Task: estimate the DFT-r2SCAN result for a (110) slab of Pt3Ru (roughly 10 Å in thickness, a {100} face of the cubic parent, outermost platinum substituted with palladium) (remark: doubtful).
Answer: work function Φ 4.87 eV

Q: What does vdW-DF3-opt1 give for a (110) slab of AgRuZrSc [P4mm] (9.0 Å thick)?
A: The work function Φ is 4.07 eV.

Task: estimate the DFT-r2SCAN result for a (100) slab of Ga2ZnPt2 (roughly 14 angstroms thick, using the ordered phase's crystallographic axes).
Answer: work function Φ 4.95 eV

Task: estimate the DFT-r2SCAN result for a (100) slab of Cu3Ni [I4/mmm] (3.6 Å thick).
Answer: work function Φ 4.85 eV

Task: estimate the BLYP result for a (10-10) slab of Ga2Pd2ScLa [P-3m1] (3.8 Å thick).
Answer: work function Φ 3.85 eV

Q: What does HSEsol give for the (100) surface of TiV5 [Cmmm] (6.4 Å film)?
A: The work function Φ is 5.06 eV.

Q: What does DFT-r2SCAN give for a (001) slab of Pd12W [Im-3] (7.3 Å thick)?
A: The work function Φ is 4.91 eV.

Q: What does DFT-HSE06 give for a (101) slab of Pt2La2Ca [P4/mbm] (14.4 Å thick)?
A: The work function Φ is 2.80 eV.

Task: estimate the DFT-r2SCAN result for the (11-20) surface of Ba2NiZn [R3m] (4.3 Å film).
Answer: work function Φ 2.37 eV

Task: estimate the DFT-PBEsol result for a (110) film of ThSb (about 11 Å thick, with Gd for the outermost Th).
Answer: work function Φ 3.97 eV

Task: estimate the PBEsol+D3(BJ) result for a (110) slab of CdMgSSe [P4/mmm] (13.6 Å thick).
Answer: work function Φ 5.02 eV

Q: What does DFT-r2SCAN give for a (010) slab of AlPtLu [Pnma] (8.7 Å thick)?
A: The work function Φ is 4.16 eV.